| Formula | Space group | System | Method | Remark | Result |
|---|---|---|---|---|---|
| Pb5SnS3Se3 | Pm | - | HSE06 | - | theoretical width of the largest electronic gap close to EF 0.585 eV; theoretical HOMO-LUMO energy gap ΔEHL 0.585 eV |
| Pd9TiTe2 | P4/mmm | - | optB88-vdW | - | electronic density of states near the Fermi level (within about 0.4 eV) 0.767 states/eV per atom |
| In5Hf4Sc | P4/mmm | - | MS-B86bl | - | electronic density of states near the Fermi level (within about 0.4 eV) 0.680 states/eV per atom |
| ordered W0.5Mo0.5Ge2 | P4/mmm | (110) slab, 11.7 Å thick | HSEsol | - | work function 4.32 eV |
| GaCu4Y | Cmmm | - | PBEsol | - | electronic density of states near the Fermi level (within about 0.4 eV) 0.487 states/eV per atom |
| half-Heusler PtTiGe | F-43m | Bi_Pt defect, 12.5% Bi substitution | r2SCAN | - | unit cell dimension a 6.063 Å; average distance from the dopant site to its 8 nearest neighbors 2.895 Å; lattice volume change on a per-atom basis 5.978 % |
| SrGe2As2 | R-3m | - | rev-vdW-DF2 | - | volume per atom 24.2 Å³ per atom |
| NiPt4Fe4 | I4/mmm | (100) slab, 12.1 Å thick | r2SCAN | - | surface formation energy 2.29 J/m² |
| GaMg3 | Pm-3m | (311) slab, 11.7 Å thick | r2SCAN | - | surface formation energy 0.77 J/m² |
| MoTa3 | Immm | - | r2SCAN+SOC | - | electronic density of states near the Fermi level (within about 0.2 eV) 0.882 states/eV per atom; mean Fermi velocity ⟨vF⟩ 4.689 10⁵ m/s |
| CuRuTa | I4mm | Mn_Ru defect, 1 of 9 replaced | optPBE-vdW | doubtful: it includes the strain energy of another functional's geometry | substitutional energy 0.62 eV |
| cubic perovskite BaNbO3 | Pm-3m | N substituting for O, 1 in 24 | HSE06 | doubtful | substitutional energy 2.24 eV |
| VP2O7 | P2_1 | Nb_V defect, 1 of 4 replaced | AM05 | - | total spin moment per cell 4 Bohr magnetons; maximum local spin moment 1.328 Bohr magnetons |
| Ni5O8 | C2/m | (100) surface, 4.5 Å film | r2SCAN | not the ground state | total magnetic moment per atom 0.31 μB/atom |
| InGaS2 | C2/c | - | PET-OMat-S (machine-learned potential) | - | elastic Debye temperature θD 160.8 K |
| Cu3Ge | P63/mmc | (0001) surface, 12.5 Å film | r2SCAN | - | surface formation energy 1.04 J/m² |